First-principles data

| crystal | space group | system | theory | remark | calculated Kane energy of the transition across the least direct gap [eV] |
|---|---|---|---|---|---|
| Cs6InGaNb8W8O48 | P1 | gap: HSE06, wavelength: 589, thickness: 500 | r2SCAN+U | - | 0.10 |
| GaTe (gallium telluride) | R3m | gap: HSE06, wavelength: 589, thickness: 500 | r²SCAN | - | 2.31 |
| KNd₂CuS₄ (potassium neodymium copper sulfide) | Cmcm | gap: HSE06, wavelength: 589, thickness: 500 | r²SCAN | 4f levels left out | 0.00 |
| Sr2CaZnGaAsO4 | P4/nmm | gap: HSE06, wavelength: 589, thickness: 500 | r²SCAN | - | 0.62 |
| SrZnO2 | Pnma | gap: HSE06, wavelength: 589, thickness: 500 | r²SCAN | - | 1.72 |
| Li3Ba4CuP4 | P63/mmc | gap: HSE06, wavelength: 589, thickness: 500 | r2SCAN+rVV10 | - | 0.21 |
| Ba₃Si₄Se | Pnma | gap: HSE06, wavelength: 589, thickness: 500 | r²SCAN | - | 0.10 |
| Na₂Ca₆Mn₈Si₁₅H₃O₄₂(BO₃) | P1 | gap: HSE06, wavelength: 589, thickness: 500 | r2SCAN+U | - | 0.01 |